Simulation summary

Compound & Symmetry & Case & Functional & Remark & Result \\
\hline
dissociation of adsorbed AlI3 into adsorbed AlI2 and I on Cu(111) & - & - & RPBE//rev-vdW-DF2 & it probably has a faster way to split & activation barrier from the adsorbed reactant 0.10 eV; energy of the transition state relative to the gas-phase reactant -0.85 eV \\
Ru(0001) surface with a (2×2) quarter-monolayer oxygen overlayer at hcp sites and 11.9 subsequently adsorbed chlorine atoms per nm² & - & removal of one surface atom as RuO2Cl2(g), 1.01 nm² surface cell & rev-vdW-DF2//r2SCAN+rVV10 & not checked against measurements; a rebuilt layer, which a real surface needn't reach; an upper bound & removal energy (at the easiest site found, with any ligands taken from the surface) 3.27 eV \\
WSi2 & I4/mmm & La migration by the vacancy mechanism, on Si's site, paired with a vacancy of Si & DFT (r2SCAN) & this method missed its lab check; may not be converged with the cell's size; an upper bound & activation energy of diffusion at a fixed vacancy concentration -0.49 eV \\
a-InGaZnO (In:Ga:Zn = 1:2:1) & - & O atom (bonded to 3 Ga at 1.83 to 1.95 Å), pristine, quenched model 2 & LAK on r2SCAN geometries & such values missed their lab check; a learned potential made the glass & quadrupole coupling C_Q of ¹⁷O 4.67 MHz \\
intermediate species in the vapor-phase ligand exchange of Ti(CH3)Cl3 with AlH3 producing TiHCl3 and AlH2(CH3) & - & singlet, with both the reactant and the product bonds & ωB97M-V//ωB97X-D3(BJ) & not checked against measurements & enthalpy at 298 K relative to the separated reactants -37.2 kJ/mol \\
diamond cubic silicon & - & W_i center, spin-1/2 defect with charge +1 in a roughly C_3v configuration & PBEsol on HSE06 geometries & sensitive to the k-mesh & net spin on all the Si atoms 0.88 electrons; net spin on all the W atoms 0.12 electrons \\
bare W(110) slab & - & reaction [C2H3O2]* + WCl5 → Cl* + [C2H3O2]WCl4* at a full inhibitor layer of acetic acid (bound by AcOH → C2H3O2* + ½ H2; 7.4 per nm²), less one molecule per cell,, 1.48 nm² supercell & optB88-vdW//r2SCAN+rVV10 & not checked against measurements; a structure isn't fully relaxed; from a constrained structure, not a true saddle; the true top may be higher & transition-state energy (relative to the separated reactants) 0.77 eV \\
hydroxylated monoclinic HfO2(-111), with 2.3 terminal OH and 2.3 bridging OH per nm² & - & O atom (bonded to C and Si; accepting an H bond from O) of intact adsorbed Si(nPr)(OMe)3, coverage 0.76 per nm² & HSE06 ΔSCF on r2SCAN+rVV10 geometries & not checked against measurements & core-level O 1s binding-energy shift (relative to O bonded to C and Si in gaseous Si(nPr)(OMe)3) -0.52 eV \\
ReO2⁺ + O + 2e⁻ channel in electron ionization of gaseous ReO3 & - & - & B2GP-PLYP-D3(BJ)//ωB97X-D3(BJ) & not checked against measurements; a ground state's spin is unsure & thermochemical threshold energy at 0 K 15.69 eV \\
gaseous MoBr2(CO)4⁻ & - & doublet, anion of: dibromotetracarbonylmolybdenum & ωB97X-D3(BJ) & - & lowest Hirshfeld spin population on one carbonyl ligand 0.00; highest Hirshfeld spin population on one carbonyl ligand 0.13 \\
Hg & Im-3m & r2SCAN structure & HSE06 + Boltzmann transport with a constant mean free path & the same calculation in r2SCAN missed its lab check; the lattice has imaginary phonons at 295 K in one or more functionals & ordinary weak-field Hall coefficient at 295 K (negative if electron-like) -6.13 ×10⁻¹⁰ m³/C \\
In2O3 in the amorphous state & - & O atom (neighbours In at 2.08 Å (which has 4 O), In at 2.19 Å (4 O), In at 2.24 Å (5 O), In at 2.29 Å (7 O); 2.55 Å from the defect) at an O vacancy (charge 0; the missing O was bonded to 3 In; nearest metals In at 1.8 Å, In at 1.8 Å, In at 2.5 Å, In at 3.4 Å and In at 3.7 Å) & r2SCAN ΔSCF & not checked against measurements; a learned potential made the glass & core-level O 1s binding-energy shift (relative to its element's mean in the defect-free film) 0.46 eV \\
ZnEt2 adsorbed on bare α-Al2O3(0001) & - & coverage 0.73 per nm², reacted: split into ZnC2H5 (on O) and C2H5 (on Al), 1 Zn-C bond opened & RPBE-D3//r2SCAN+rVV10 & not checked against measurements; other products may be lower & reactive adsorption energy from the gas (negative if exothermic) -2.23 eV \\
amorphous SiO2 with 4.1 OH per nm² & - & butylsilane adsorbed, 1.45 nm² cell, gas at 10 Pa & transition-state theory on HSE06-D3(BJ)//r2SCAN+rVV10 & not checked against measurements; one patch of a glass that a learned potential made; the slab has a lower form & log10 of the equilibrium fractional coverage by the intact molecule, ignoring reactions (250 °C) -6.0 \\
rutile TiO2 supercell (8 formula units) containing 1 oxygen vacancy and 1 Pb substituting for Ti & - & most stable configuration found, fully relaxed cell, monoclinic Cm, parent rutile axes with a ≤ b, monodomain, constant strain, T = 0 K & DFT (PBEsol) & the same calculation in r2SCAN+rVV10 missed its lab check; the rutile cell is partly reconstructed; the cell is polar, so this may be a frozen ferroelectric's response; undoped rutile TiO2 comes out much too soft & lowest principal static permittivity 49.1; middle principal static permittivity 59.3; highest principal static permittivity 68.0 \\
bare Mo(110) slab & - & full inhibitor layer of 1,3-diisopropylimidazol-2-ylidene (bound by IiPr → C9H15N2* + ½ H2), supercell area 1.54 nm², surface density 2.0 molecules per nm² & r2SCAN+rVV10 & - & diameter of the widest opening once the most weakly held molecule is removed 5.8 Å; fraction of the surface covered by the molecules' van der Waals spheres 0.93; diameter of the widest opening 1.4 Å; mean height of the molecules' top atoms above the surface 5.3 Å \\
HfO2(-111) (monoclinic, fluorinated surface, 18.3 F/nm²) & - & reaction HfH* + F* + H2(g) → HfH2* + HF(g) at a top Hf atom (originally bonded to already come out onto the surface, 6.3 Å from its site, and has 6 F), rebuilt surface structure, A_cell = 1.31 nm² & rev-vdW-DF2//r2SCAN+rVV10 & not checked against measurements; the surface has many rebuilt forms, and lower ones may exist; the surface is metastable, as it has a lower form & reaction energy of the ligand's uptake 1.96 eV \\
Ge(100)-(2×1) surface made up of H–Ge–Ge–OH dimers with all OH groups on one side of the row & - & band of the O-H stretch of OH bonded to Ge (3 modes per cell) at the reacting site before the step O-H* + Hf(NEtMe)4 → O-Hf(NEtMe)3* + HNEtMe, cell area 1.3 nm² & r2SCAN+rVV10 & - & harmonic wavenumber of the band's lowest mode 3755 cm-1; harmonic wavenumber of the band's highest mode 3762 cm-1 \\
wurtzite BeO & P63mc & As on O's site & DFT (r2SCAN) & - & distance from the As atom to its nearest neighbour, Be (charge +1) 2.02 Å; displacement of the As atom from the lattice site (charge +1) 0.07 Å; distance from the As atom to its nearest neighbour, Be (charge 0) 1.97 Å; displacement of the As atom from the lattice site (charge 0) 0.08 Å; distance from the As atom to its nearest neighbour, Be (charge -1) 1.95 Å; displacement of the As atom from the lattice site (charge -1) 0.01 Å \\
gas-phase ion-pair formation e⁻ + TaCl4(OPh) → TaCl4⁺ + OPh⁻ + e⁻ & - & - & ωB97M-V//ωB97X-D3(BJ) & not checked against measurements & thermochemical threshold energy at 0 K 8.22 eV \\
Cu2La & P6/mmm & - & LAK & not checked against measurements & product ρλ of resistivity and mean free path (constant mean free path, along a) 10.1 ×10⁻¹⁶ Ω m²; product ρλ of resistivity and mean free path (constant mean free path, along c) 15.7 ×10⁻¹⁶ Ω m²; product ρλ of resistivity and mean free path (constant mean free path, averaged over directions) 11.4 ×10⁻¹⁶ Ω m² \\
non-crystalline Si3N4 with 4.3 surface NH2 and 4.3 surface NH per square nanometer & - & tetrakis(dimethylamido)hafnium adsorbed on a full inhibitor layer of HCOOH (bound by HCOOH + NH2* → CHO2* + NH3; 4.3 per nm²), cell footprint 1.16 nm², gas pressure set to 10 Pa & transition-state theory on r2SCAN+rVV10 & not checked against measurements; one patch of a glass that a learned potential made; the slab has a lower form; with estimated vibrations & log10 of the equilibrium fractional coverage by the intact molecule, ignoring reactions (250 °C) -7.8 \\
interstitial H near Si3N4 on polar Al0.25Ga0.75N faces & - & 1.4 Å into the amorphous Si3N4 from interface 1, the metal face, (0001), of Al0.25Ga0.75N against Si3N4, bonded to 1 N at charge +1, bonded to 1 Si at charge -1 & hybrid DFT (HSE06) & one site in one model; a metastable level; the defect moves or rebonds away from this site; the H stays a proton, with its electrons on the stack's own atoms; this method missed its lab check; includes rebonding & mass-weighted displacement ΔQ between the charge states (0/-1) 7.7 amu^½ Å \\
gas-phase dissociative ionization e⁻ + MoCl2(OEt) → MoCl2⁺ + OEt + 2 e⁻ & - & - & ωB97M-V//ωB97X-D3(BJ) & not checked against measurements; a structure keeps a stray imaginary mode & thermochemical threshold energy at 0 K 12.50 eV \\
elementary step Rh(C2H5)F* → RhF* + C2H5* on RhAl(110) with mixed Al/Rh termination & - & - & optB88-vdW//rev-vdW-DF2 & the same calculation in rev-vdW-DF2 missed its lab check; further bonds break past the saddle & activation barrier from the adsorbed reactant 0.79 eV \\
a Si dangling bond (backed by two Si and one O) near the interface of ZrO2/SiO2 on Si(001) & - & 0.6 Å into the Si from interface 1, the upper (001) face of Si against SiO2 & DFT (r2SCAN) & one site in one model; the same calculation in HSE06 failed its lab check & effective correlation energy U (charge 0) 0.94 eV \\
*AlH3F + *RuF4 → *RuHF4 + *AlH2F on Al-terminated RuAl(100) & - & - & harmonic transition-state theory on rev-vdW-DF2 & this method missed its lab check on barriers; the barrier may be too low, as DFT didn't follow the whole path & log10 of the forward rate constant in s⁻¹ (200 °C, per site at unit coverages) -5.0; log10 of the forward rate constant in s⁻¹ (300 °C, per site at unit coverages) -1.7; log10 of the forward rate constant in s⁻¹ (400 °C, per site at unit coverages) 0.6; log10 of the backward rate constant in s⁻¹ (300 °C, per site at unit coverages) 5.1 \\
the gas-phase dissociation IrCl2⁻ → IrCl + Cl⁻ & - & - & ωB97M-V//ωB97X-D3(BJ) & not checked against measurements & dissociation energy at 0 K 3.37 eV \\
dissociation of adsorbed CH2NHC into adsorbed CHNHC and H on Ir(111) & - & - & harmonic transition-state theory on optB88-vdW//rev-vdW-DF2 & the same calculation in rev-vdW-DF2 missed its lab check on barriers & log10 of the forward rate constant in s⁻¹ (200 °C) 6.2; log10 of the forward rate constant in s⁻¹ (300 °C) 7.5; log10 of the forward rate constant in s⁻¹ (400 °C) 8.4; log10 of the backward rate constant in s⁻¹ (300 °C, per site at unit coverages) 7.1 \\
a-InGaZnO (In:Ga:Zn = 3:1:1) & - & In atom (neighbours O at 2.03, 2.03, 2.14, 2.23 and 2.23 Å; nearest metal Ga at 3.05 Å; 2.49 Å from the defect) at an O vacancy (charge +2; the missing O was bonded to 2 In and 2 Zn; nearest metals Zn at 2.2 Å, In at 2.4 Å, In at 2.5 Å, Zn at 2.7 Å and Ga at 3.4 Å) & LAK ΔSCF on r2SCAN geometries & not checked against measurements; a learned potential made the glass; without the cell's charged background, about 0.2 eV higher per unit of positive charge & core-level In 3d binding-energy shift (relative to its element's mean in the defect-free film) 0.34 eV \\
rock-salt zirconium nitride & - & interstitial H (H_i) diffusion, path: the lowest for long-range travel & DFT (PBEsol) & not checked against measurements & migration barrier at a hydrostatic volume change of -1.5% 1.374 eV; migration barrier at a hydrostatic volume change of +1.5% 1.285 eV; migration barrier at -2% biaxial strain in the (001) plane in the most favourable orientation 1.338 eV; migration barrier at +2% biaxial strain in the (001) plane in the most favourable orientation 1.083 eV; migration barrier at -1% strain under uniaxial stress along [100] in the most favourable orientation 1.286 eV; migration barrier at +1% strain under uniaxial stress along [100] in the most favourable orientation 1.276 eV \\
TaC (tantalum carbide) & Fm-3m & random distribution of Ti on the Ta sublattice, 12.0 defects per 100 lattice sites, i.e. 24% of the Ta sublattice & DFT (PBEsol) & - & shortest distance from Ti to the nearest Ti 3.06 Å; shortest distance from Ti to the nearest Ta 3.06 Å; shortest distance from Ti to the nearest C 2.15 Å; shortest distance from Ta to the nearest Ta 3.07 Å; shortest distance from Ta to the nearest C 2.16 Å; shortest distance from C to the nearest C 3.06 Å \\